DFT results

Calculations on trigonal CaEuBe3O5 (P3, no. 143) with r2SCAN yield a formation energy of -3.0 eV per atom. With r2SCAN, we obtain for URuSb2 (P4/nmm) a formation energy of -0.5 eV per atom. With r2SCAN, we obtain for hexagonal Y2Fe2Br (P6_3/mmc, no. 194) a formation energy of -0.6 eV per atom. Calculations on cubic Pd3VTe4 (P-43m, no. 215) with PBE yield a formation energy of -0.3 eV per atom. With r2SCAN, we obtain for MoAl5 (P6322) a formation energy of -0.3 eV per atom. With r2SCAN, we obtain for tetragonal BaCaAsF (P4/nmm, no. 129) a formation energy of -2.4 eV per atom. With r²SCAN+rVV10, we obtain for cubic Nd3Zn3Ge4 (I-43d, no. 220) a formation energy of -0.6 eV per atom. With r2SCAN, we obtain for NaSrIrH6 (F-43m) a formation energy of -0.7 eV per atom. With PBE, we obtain for IrSe2 (Pa-3) a formation energy of -0.2 eV per atom. With r²SCAN+U, we obtain for tetragonal Fe2OCl2 (I4/mmm, no. 139) a formation energy of -1.2 eV per atom. Calculations on orthorhombic TlHgF3 (Pnma, no. 62) with r2SCAN yield a formation energy of -1.7 eV per atom. With PBE, we obtain for FeNiSi2 (P21) a formation energy of -0.5 eV per atom.